MACE-MPA-0 (machine-learned potential) predicts that ZnRh2NiC (P4/mmm) has a volume of 12.1 Å^3/atom.
GGA-PBEsol predicts that LaSc2AlN4 (lanthanum scandium aluminum nitride) (R3m, No. 160) has a volume of 11.9 Å^3/atom.